Computed values

Al$_{3}$In$_{4}$P$_{5}$As$_{2}$ (R3m) / N12 (remark: doubtful: the result may owe much to the strain of another method's geometry) / calculated bandgap 1.0 eV
ZnCN$_{2}$ (R$\bar{3}$m) / PET-OMAD-S (machine-learned potential) / heat of formation -0.1 eV per atom